Computed values

With HISS, we obtain for IrNiCu₄Ag (Cm) a N(E) within ~0.4 eV of E_F of 0.334 states/eV per atom and an excess enthalpy over a mechanical mixture of Cm IrNiCu₅ and Cm IrNiAg₅ of 46.56 meV per atom. Calculations on TiHf₈ (P6/mmm) with r²SCAN+rVV10 yield a N(E) within ~0.4 eV of E_F of 0.874 states/eV per atom. Calculations on InGaSb2 (C222) with DFT-PBEsol yield a N(E) within ~0.4 eV of E_F of 0.402 states/eV per atom. With DFT-HSE06, we obtain for La₄PdSn₃ (Pmm2) a N(E) within ~0.4 eV of E_F of 0.658 states/eV per atom. With DFT-HSE06, we obtain for Y₃Zn₂Ga₄ (C2/m) a N(E) within ~0.4 eV of E_F of 0.360 states/eV per atom. With DFT-PBEsol, we obtain for Mn₈In (I4/mmm) a N(E) within ~0.4 eV of E_F of 1.281 states/eV per atom. Calculations on Ni_V in VTaO₄ (I-4m2) (1 in 5) with DFT-PBEsol yield a N(E) within ~0.4 eV of E_F of 0.448 states/eV per atom, a spin polarization near the Fermi level of 59.31 %, a total spin moment per cell of 8.194 μB and a largest single-site spin moment (m_max) of 1.331 μB. With HISS, we obtain for PdNi₂Sn (P4/mmm) (remark: doubtful: the average over energy may be far from the value at the Fermi level itself, and can even change the other way) a N(E) within ~0.4 eV of E_F of 0.383 states/eV per atom. With DFT-PBEsol, we obtain for Pt substituting for Pd (12-fold site) in Pd5Al2 (C2/c) (1 in 20) a N(E) within ~0.4 eV of E_F of 0.371 states/eV per atom. With DFT-PBEsol, we obtain for Pd_Ir in Y₂IrNiAl (Imm2) (16.7% Pd) a N(E) within ~0.4 eV of E_F of 0.759 states/eV per atom. With MS-B86bl, we obtain for Hf3Te2 (I4/mmm) a N(E) within ~0.4 eV of E_F of 0.586 states/eV per atom. With optB86b-vdW, we obtain for BaPt2 (Fd-3m) a N(E) within ~0.4 eV of E_F of 0.483 states/eV per atom. Calculations on La₃Co₃Sb (P6₃/m) with HSE12s yield a N(E) within ~0.4 eV of E_F of 0.632 states/eV per atom, a spin polarization near the Fermi level of 5.26 % and a largest single-site spin moment (m_max) of 2.436 μB. Calculations on Va_C[0] (site 1 of 2) in HfTa₅C₆ (C2/m) (36-atom cell) with HISS yield a N(E) within ~0.4 eV of E_F of 0.238 states/eV per atom. With DFT (LDA), we obtain for a neutral C-on-Si antisite (site 11 of 11) in Ge4Si11C (Cm) (32-atom cell) a N(E) within ~0.4 eV of E_F of 0.061 states/eV per atom. With DFT (LDA), we obtain for In₅SnSe₆ (Cm) (far pair) (remark: doubtful: the average over energy may be far from the value at the Fermi level itself, and can even change the other way) a N(E) within ~0.4 eV of E_F of 0.181 states/eV per atom.